Calculated properties

m-ZrO2 (-111) slab in vacuum (P21/c, 2 cation layers), nothing adsorbed on either face by r²SCAN on r²SCAN+rVV10 geometries (remark: not checked against measurements) => E_surf (mean of both faces) 1.11 J m-2, energy with respect to the bulk monoclinic (P21/c) phase 769.8 meV per cation, abs(E_vac(top face) − E_vac(bottom face)) 0.00 eV